DFT results

According to r2SCAN+rVV10, Li-Ta co-doped wurtzite GaN with 16.7% Li and 16.7% Ta on the cation sites (stress-free, one quasi-random Ga32Li8Ta8N48 cell, lowest unconstrained path found for polarization reversal in 48 formula units) (remark: not checked against measurements) has a switching barrier of 66.5 meV per formula unit.
At the LDA level, wz-Zn₀.₆₇Mg₀.₃₃O with a cation-site Ca concentration of 16.7% (stress-free, one quasi-random Zn24Mg16Ca8O48 cell, uniform polarization reversal through the layered hexagonal structure) (remark: not checked against measurements; probably an upper bound) shows a switching barrier of 23.9 meV per formula unit.
At the LDA level, polar orthorhombic (Pca21) ZrO2 with La on 6.25% of the cation sites and Nb on 6.25% of the cation sites ((001) film at -2% biaxial strain, one quasi-random Zr28La2Nb2O64 cell, uniform polarization reversal through the tetragonal structure) (remark: not checked against measurements) shows a switching barrier of 19.0 meV per formula unit, an energy of the reversed state relative to the start, with the dopants left in place of -6.9 meV per formula unit and a spontaneous polarization (half the charge switched along c) of 58.0 μC/cm².
According to HSE06 on r2SCAN+rVV10 geometries, Pca2_1 ZrO₂:(La,Sc) with 3.12% La and 3.12% Sc on the cation sublattice and 1.56% charge-compensating V_O on the O sublattice (stress-free, one quasi-random Zr30LaScO63 cell, uniform polarization reversal through the tetragonal structure) (remark: not checked against measurements) has a switching barrier of 32.0 meV per formula unit.
At the r2SCAN+rVV10 level, polar orthorhombic ZrO₂ (space group Pca2_1) with 6.25% of the cations replaced by Sr and 12.5% by Nb (stress-free, one quasi-random Zr26Nb4Sr2O64 cell, uniform polarization reversal with oxygen crossing the cation planes, through Pbcm) (remark: not checked against measurements) shows a switching barrier of 116.0 meV per formula unit, an energy of the reversed state relative to the start, with the dopants left in place of 2.7 meV per formula unit and a spontaneous polarization (half the charge switched along c) of 72.6 μC/cm².
According to LDA, Ga-Y co-doped wurtzite AlN with 16.7% Ga and 16.7% Y on the cation sites (stress-free, one quasi-random Al32Ga8Y8N48 cell, lowest unconstrained path found for polarization reversal in 48 formula units) (remark: not checked against measurements) has a switching barrier of 73.8 meV per formula unit.
According to r²SCAN, HfO₂:Be (Pca2₁, 3.12% cation-site substitution, 1.56% of O sites vacant for charge balance) ((111) film at 0% biaxial strain, one quasi-random Hf31BeO63 cell, lowest unconstrained path found for polarization reversal in 32 formula units) (remark: not checked against measurements) has a switching barrier of 45.9 meV per formula unit.
At the PBEsol level, polar orthorhombic ZrO₂ (space group Pca2_1) with 3.12% of the cations replaced by Al and 3.12% by V (stress-free, one quasi-random Zr30AlVO64 cell, uniform polarization reversal through the tetragonal structure) (remark: not checked against measurements) shows a switching barrier of 22.2 meV per formula unit, an energy of the reversed state relative to the start, with the dopants left in place of 3.0 meV per formula unit and a spontaneous polarization (half the charge switched along c) of 47.6 μC/cm².
According to PBEsol, polar orthorhombic (Pca21) HfO2 with Ca on 6.25% of the cation sites and Ta on 12.5% of the cation sites (stress-free, one quasi-random Hf26Ta4Ca2O64 cell, lowest unconstrained path found for polarization reversal in 32 formula units) (remark: not checked against measurements) has a switching barrier of 45.2 meV per formula unit.
At the PBEsol level, Ti-doped polar orthorhombic HfO₂ (Pca2₁) with Ti on 6.25% of cation sites ((001) film at +1% biaxial strain, one quasi-random Hf30Ti2O64 cell, lowest unconstrained path found for polarization reversal in 32 formula units) (remark: not checked against measurements; the path passes a structure below both polar states; the saddle is unconfirmed) shows a switching barrier of 12.7 meV per formula unit.
At the HSE06 on r2SCAN+rVV10 geometries level, Hf₀.₅Zr₀.₅O₂:Mg (Pca2₁, 6.25% cation-site substitution, 3.12% of O sites vacant for charge balance) ((001) film at 0% biaxial strain, one quasi-random Hf15Zr15Mg2O62 cell, uniform polarization reversal with oxygen crossing the cation planes, through Pbcm) (remark: not checked against measurements) shows a switching barrier of 183.4 meV per formula unit.
According to LDA, Zn-Hf co-doped wurtzite AlN with 16.7% Zn and 16.7% Hf on the cation sites ((0001) film at -2% biaxial strain, one quasi-random Al32Zn8Hf8N48 cell, uniform polarization reversal through the layered hexagonal structure) (remark: not checked against measurements) has a switching barrier of 432.9 meV per formula unit, an energy of the reversed state relative to the start, with the dopants left in place of -8.2 meV per formula unit and a spontaneous polarization (half the charge switched along c) of 133.3 μC/cm².
At the LDA level, wurtzite AlN with Si on 6.25% of the cation sites and compensating vacancies on 2.08% of the cation sites ((0001) film at +3% biaxial strain, one quasi-random Al44Si3N48 cell, uniform polarization reversal through the layered hexagonal structure) (remark: not checked against measurements) shows a switching barrier of 174.6 meV per formula unit, an energy of the reversed state relative to the start, with the dopants left in place of -0.3 meV per formula unit and a spontaneous polarization (half the charge switched along c) of 122.5 μC/cm².
At the HSE06 on r2SCAN+rVV10 geometries level, ferroelectric orthorhombic Hf₀.₅Zr₀.₅O₂ (space group Pca21) with 1.56% of the anion sites occupied by Se (stress-free, one quasi-random Hf16Zr16O63Se cell, uniform polarization reversal with oxygen crossing the cation planes, through Pbcm) (remark: not checked against measurements) shows a switching barrier of 157.1 meV per formula unit.
According to HSE06 on r2SCAN+rVV10 geometries, ZrO₂:Y (Pca2₁, 12.5% cation-site substitution, 3.12% of O sites vacant for charge balance) ((001) film at +2% biaxial strain, one quasi-random Zr28Y4O62 cell, uniform polarization reversal with the polar and spacer layers swapping roles) (remark: not checked against measurements; a more distorted form of the stress-free polar phase is lower) has a switching barrier of 16.8 meV per formula unit.
At the LDA level, polar orthorhombic ZrO₂ (space group Pca2_1) with 6.25% of the cations replaced by Ba and 12.5% by Nb (stress-free, one quasi-random Zr26Nb4Ba2O64 cell, uniform polarization reversal with the polar and spacer layers swapping roles) (remark: not checked against measurements) shows a switching barrier of 36.5 meV per formula unit, an energy of the reversed state relative to the start, with the dopants left in place of -0.9 meV per formula unit and a spontaneous polarization (half the charge switched along c) of 52.6 μC/cm².
At the LDA level, Mg-Zr co-doped wurtzite Al₀.₇₅Sc₀.₂₅N with 8.33% Mg and 8.33% Zr on the cation sites (stress-free, one quasi-random Al28Sc12Zr4Mg4N48 cell, lowest unconstrained path found for polarization reversal in 48 formula units) (remark: not checked against measurements) shows a switching barrier of 11.7 meV per formula unit.
According to PBEsol, the polar o-phase of ZrO₂ (Pca2₁) ((011) film at -3% biaxial strain, uniform polarization reversal with the polar and spacer layers swapping roles) (remark: not checked against measurements) has a switching barrier of 26.5 meV per formula unit and a spontaneous polarization (half the charge switched along c) of 59.6 μC/cm².
According to r2SCAN+rVV10, Zn-Zr co-doped wurtzite GaN with 8.33% Zn and 8.33% Zr on the cation sites ((0001) film at +2% biaxial strain, one quasi-random Ga40Zn4Zr4N48 cell, uniform polarization reversal through the layered hexagonal structure) (remark: not checked against measurements) has a switching barrier of 357.2 meV per formula unit, an energy of the reversed state relative to the start, with the dopants left in place of -1.7 meV per formula unit and a spontaneous polarization (half the charge switched along c) of 118.3 μC/cm².
According to r2SCAN+rVV10, Ce-doped polar orthorhombic HfO₂ (Pca2₁) with Ce on 6.25% of cation sites ((001) film at +1% biaxial strain, one quasi-random Hf30Ce2O64 cell, uniform polarization reversal with oxygen crossing the cation planes, through Pbcm) (remark: not checked against measurements) has a switching barrier of 167.7 meV per formula unit, an energy of the reversed state relative to the start, with the dopants left in place of -0.1 meV per formula unit and a spontaneous polarization (half the charge switched along c) of 70.3 μC/cm².
At the PBEsol level, Hf₀.₅Zr₀.₅O₂:Ba (Pca2₁, 3.12% cation-site substitution, 1.56% of O sites vacant for charge balance) ((111) film at 0% biaxial strain, one quasi-random Zr16Hf15BaO63 cell, uniform polarization reversal with oxygen crossing the cation planes, through Pbcm) (remark: not checked against measurements) shows a switching barrier of 144.9 meV per formula unit, an energy of the reversed state relative to the start, with the dopants left in place of 0.6 meV per formula unit and a spontaneous polarization (half the charge switched along c) of 64.1 μC/cm².
According to r²SCAN, HfO₂:Sr (Pca2₁, 6.25% cation-site substitution, 3.12% of O sites vacant for charge balance) ((001) film at 0% biaxial strain, one quasi-random Hf30Sr2O62 cell, uniform polarization reversal with oxygen crossing the cation planes, through Pbcm) (remark: not checked against measurements) has a switching barrier of 154.6 meV per formula unit, an energy of the reversed state relative to the start, with the dopants left in place of 0.0 meV per formula unit and a spontaneous polarization (half the charge switched along c) of 64.4 μC/cm².
At the PBEsol level, HfO₂:La (Pca2₁, 12.5% cation-site substitution, 3.12% of O sites vacant for charge balance) ((001) film at 0% biaxial strain, one quasi-random Hf28La4O62 cell, lowest unconstrained path found for polarization reversal in 32 formula units) (remark: not checked against measurements) shows a switching barrier of 74.9 meV per formula unit.
According to PBEsol, polar orthorhombic HfO₂ (space group Pca2_1) with 6.25% of the cations replaced by Y and 3.12% by W (stress-free, one quasi-random Hf29Y2WO64 cell, uniform polarization reversal with oxygen crossing the cation planes, through Pbcm) (remark: not checked against measurements) has a switching barrier of 163.9 meV per formula unit, an energy of the reversed state relative to the start, with the dopants left in place of 0.8 meV per formula unit and a spontaneous polarization (half the charge switched along c) of 67.9 μC/cm².